Computed values

The point defect Pb(In) in MnPd6In (P4/mmm) (1 in every 4 substituted) was studied in DFT (r2SCAN), where its density of states within about 0.4 eV of the Fermi energy equals 0.716 states/eV per atom, its electron spin polarization in an energy window around EF equals -5.80 %, its total spin magnetic moment of the cell equals 18.75 Bohr magnetons and its maximum spin magnetic moment on a single atom equals 4.237 Bohr magnetons.